V-doped SiGe (F-43m, 7.3×10²⁰ cm⁻³, 3.12% of Si sites substituted), ordered alloy, periodic array of neutral dopants, at the undoped r2SCAN lattice, no spin-orbit coupling by r²SCAN (remark: not checked against measurements) → mean energy of the majority-spin V d level in the conduction band (above the valence band edge) 1.27 eV, bottom of the majority-spin V d level in the conduction band (above the valence band edge) 0.93 eV, top of the majority-spin V d level in the conduction band (above the valence band edge) 1.64 eV, filling of the majority-spin V d level in the conduction band 0.0 %, share on V of the majority-spin V d level in the conduction band 48 %